DFT results

AM05 run on Sc2NiZn in P4/mmm finished: mean atomic volume = 16.7 Å^3/atom
HSE06 hybrid DFT run on NbMo3 in Fm-3m finished: mean atomic volume = 15.9 Å^3/atom
HSE06+D3(BJ) run on trigonal Hf2O6Ti in P-3m1 finished: mean atomic volume = 12.8 Å^3/atom
PET-MAD-S 1.6+D3(BJ) (machine-learned potential) run on orthorhombic ordered Hg0.5Zn0.5S0.5Te0.5 in I212121, +1.5% uniaxial strain along [001] finished: mean atomic volume = 26.5 Å^3/atom
HISS run on CaSb2 in P21/m (remark: doubtful: it relaxed to a cell whose proportions differ from the given one's by over 8%) finished: mean atomic volume = 29.6 Å^3/atom
PET-OMat-S (machine-learned potential) run on Pd2Ag3 in R-3m finished: mean atomic volume = 16.7 Å^3/atom
rVV10 run on monoclinic CNbS2Ta in C2/m finished: mean atomic volume = 16.4 Å^3/atom
DFT (PBEsol) run on SrNbNO2 in P4mm finished: mean atomic volume = 13.6 Å^3/atom